At the DFT-r2SCAN level, Sc2Hf2O7 (Cc) shows a formation enthalpy of -3.77 eV atom⁻¹.